A substitutional niobium impurity at the gallium site (Nb_Ga) in hexagonal GaN (charge +1, spin 1/2, about C1 symmetry, nucleus: Ga with 4 N at 1.93 to 1.96 Å, 3.28 Å from the atom with the most spin, the higher in isotropic coupling's size of 2 such) was studied in DFT-HSE06 (remark: the isotropic part lacks core polarization), where its isotropic hf interaction constant a of ⁶⁹Ga equals 93.6 MHz and its Ga-69 dipolar hyperfine constant A_dip (A∥ = A_iso + 2A_dip) equals 4.30 MHz.

A complex of a gallium interstitial and a substitutional magnesium impurity at the gallium site (Ga_i–Mg_Ga) in beta-Ga2O3 (space group No. 12) (charge +1, spin 1/2, on the Ga site with 6 O at a mean 2.00 Å, about C1 symmetry, nucleus: Ga with 4 O at 1.82 to 2.21 Å and 1 Ga at 2.48 Å, part of the defect and with the most spin) was studied in DD-PBE0 on HSE06 geometries (remark: this charge is never the stable one; the isotropic part lacks core polarization), where its isotropic hf interaction constant a of ⁶⁹Ga equals 2335 MHz and its Ga-69 dipolar hyperfine constant A_dip (A∥ = A_iso + 2A_dip) equals 77.7 MHz.